Crystal; Symmetry; Case; Functional; Remark; Seebeck coefficient at 900 K (doping 1e+18 per cm³) [μV/K]; Seebeck coefficient at 900 K (doping 1e+19 per cm³) [μV/K]; Seebeck coefficient at 900 K (doping 1e+20 per cm³) [μV/K]; Seebeck coefficient at 900 K (doping 1e+21 per cm³) [μV/K]
Sr2MgWN4; Pmmn, #59; valence-band holes; r2SCAN with spin–orbit coupling; -; 829; 631; 432; 236
Cd4OF6; P42/nmc, #137; valence-band holes; r2SCAN with spin–orbit coupling; The holes are so heavy that they may hop rather than move in bands, which the calculation assumes; 866; 668; 469; 270
monoclinic PrNbO4; -; n-type conduction; HSE06 hybrid DFT; -; -767; -569; -373; -189
YCuSeS; P3m1, #156; n-type conduction; r2SCAN with spin–orbit coupling; -; -789; -593; -395; -199